We ran PW91 on a (010)-oriented surface of gallium aluminum sulfide (GaAlS3) (Cc) (6.4 Å film) and found that its conduction band minimum below the vacuum level is 3.70 eV.
When the (110) surface of MoB (I41/amd) (5.5 Å film) is calculated with DFT-PBE, the DOS within ~0.4 eV of E_F is 0.566 states/eV per atom.
We ran DFT-PBEsol on a (001)-oriented surface of orthorhombic platinum silicide (Pnma) (14.8 Å film) and found that its E_vac − E_F is 4.79 eV. In experiments on PtSi (Pnma), the work function is 5.4 eV (300 K).
When Cl replacing S (next to 3 Re) in Mo1 Re3 S4 Te4 (R3m) (1 in 8) is calculated with DFT-PBE, the DOS within ~0.4 eV of E_F is 0.209 states/eV per atom.
When As1 Br5 Mg4 (P-62m) is calculated with SCAN, the electron effective mass is 0.27 m0.
When Al substituting for Si (next to 9 Si, 2 Ti and 3 Zr) in ZrTiSi4 (F222) (1 in 24) is calculated with DFT-PBEsol, the DOS within ~0.4 eV of E_F is 0.380 states/eV per atom.
When As1 B4 N3 (P-43m) is calculated with GFN1-xTB (tight binding), the bulk modulus B is 280 GPa.
When a (11-20)-oriented surface of molybdenum chromium nitride (Mo3CrN4) (P-6m2) (5.6 Å film) is calculated with DFT-r2SCAN (remark: doubtful), the DOS within ~0.2 eV of E_F is 0.522 states/eV per atom.
When indium gallium aluminum arsenide (In2Ga2AlAs5) (R3m) is calculated with DFT-PBEsol, the ΔE_f is -0.26 eV per atom.
We ran RPBE on hafnium niobium oxide (HfNbO4) (P-4m2) and found that its calculated VBM–CBM gap is 0.00 eV.
When a neutral missing Co atom in potassium cobalt oxide (KCoO2) (Cmme) (32-atom cell, from the pure elements) is calculated with DFT (LDA), the formation energy E_f is 2.86 eV.
We ran DFT-PBE on a (0001)-oriented surface of beta-silicon nitride (5.9 Å film) and found that its ionization potential is 6.14 eV.
When a neutral O interstitial in θ-tantalum nitride (36-atom cell) is calculated with DFT-r2SCAN, the DOS within ~0.4 eV of E_F is 0.034 states/eV per atom.
When the Li-Mg compound LiMg3 (Fm-3m) is calculated with DFT (LDA), the V/N is 20.4 A^3/atom.
We ran DFT-PBE on N replacing C (site 8 of 8) in C2 Si1 Ti1 (P3m1) (1 in 24) and found that its lattice constant a is 3.208 Å, its length of lattice vector c is 21.16 Å, its average distance from the impurity site to the 4 nearest atoms is 1.990 Å and its relative change in mean atomic volume is -0.405 %.
We ran DFT-PBE on barium copper cobalt arsenide (BaCuCoAs2) (I-4m2) and found that its ΔE_f is -0.50 eV per atom.
When Al1 As1 Ga1 N1 (P3m1) is calculated with DFT-PBE, the DOS within ~0.4 eV of E_F is 0.143 states/eV per atom.
When Cd2Sn2AsP3 (C2) is calculated with DFT (LDA), the V/N is 25.4 A^3/atom.
When the (11-20) surface of CuPt-ordered GaInAs2 (R3m) (6.2 Å film) is calculated with DFT-r2SCAN, the ionization potential is 5.20 eV.
We ran HSE06@PBE on Ge1 O6 Si2 (C222) and found that its calculated VBM–CBM gap is 6.57 eV.
When an atomically thin sheet of In1 Sb1 Te3 (R3m) (3 layers) is calculated with DFT (LDA), the energy of cleavage is 0.33 J/m2.
When the (100) surface of In4GaBi5 (I-4m2) (9.6 Å film) is calculated with DFT-PBE, the mean nearest-neighbour distance is 2.905 Å, the film thickness (nucleus to nucleus) is 8.018 Å and the separation of the closest pair of atoms is 2.783 Å.
We ran DFT (LDA) on an atomically thin sheet of S1 Se1 V1 (P6_3mc) (2 layers) (remark: doubtful) and found that its E_vac − E_F is 6.03 eV.
We ran PBEsol+D3(BJ) on an atomically thin sheet of As2 C2 Te1 (P-3m1) (1 layer) and found that its ΔE_f is 0.93 eV per atom.